{"formula": "second transition state in the aqueous cleavage of the B-N bond of B(NH2)2-NHB(NH2)2 (a cluster model of boron nitride) by water (helped by H3PO4)", "case": "3 further explicit waters, etchant at 1 mol/L, associative path; at this point: H transfer", "xc": "B3LYP-D4/C-PCM", "length of the B–N bond to the leaving group [Å]": 1.516, "imag. freq. (abs. value) [cm-1]": 191}
{"formula": "second transition state in the aqueous cleavage of the B-N bond of B(OH)2-NHBH2 (a cluster model of boron nitride) by water", "case": "3 further explicit waters, in pure water, associative path; at this point: 3 H transfers", "xc": "B3LYP-D4/C-PCM", "length of the B–N bond to the leaving group [Å]": 1.598, "imag. freq. (abs. value) [cm-1]": 1004}
{"formula": "BBr(NH2)2 + NH3 → B(NH2)3 + HBr (gas-phase protonolysis)", "xc": "ωB97X-D3(BJ)", "r_B–N (new bond in product 1) [Å]": 1.43, "Mayer bond order (MBO) of the newly formed B–N bond in the first product": 1.33, "q_Hirshfeld(B) in product 1 [e]": 0.20, "r_H–Br (new bond in product 2) [Å]": 1.42, "H-Br Mayer BO (bond formed, product 2)": 0.99}